Calculated properties

Hf4MoIr3 [I4/mmm] was studied in DFT (r2SCAN), where its ρ$_{calc}$ equals 16.53 g/cm3, its ⟨d$_{NN}$⟩ equals 2.823 Å, its a-axis length equals 4.656 Å, its c equals 12.85 Å and its average of the 8 shortest interatomic distances from the Hf site equals 2.828 Å.